Task: estimate the r2SCAN meta-GGA result for cobalt disilicide [Fm-3m] (fluorite-type structure, under a constant hydrostatic pressure of 4 GPa, in shear on (001) along [110], other stresses relaxed, stress and strain counted from the hydrostatic state) (remark: the structure may change to another form before the highest stress; past the first instability in r2SCAN).
Answer: strain normal to the shear plane at 28% shear strain -1.5 %, strain normal to the shear plane at 31.5% shear strain -0.9 %, strain normal to the shear plane at 35% shear strain -0.2 %, strain normal to the shear plane at 38.5% shear strain 0.5 % and strain normal to the shear plane at 42% shear strain 1.1 %

Q: What does r2SCAN+rVV10 give for the clean p(2×2)-reconstructed Si(100) surface with asymmetric (buckled) dimers after uptake of 5.1 HCl/nm² (simulation cell with a 1.18 nm² cross-section parallel to the surface) (remark: a rebuilt layer, which a real surface needn't reach; from a provisional projection)?
A: The back-bond strength as mean ICOHP before modification, Si–Si bonds that stay intact at surface Si bonding to 1 added Cl is -5.59 eV and the post-modification mean ICOHP of surviving Si-Si back bonds at surface Si bonded to 1 added Cl is -5.32 eV.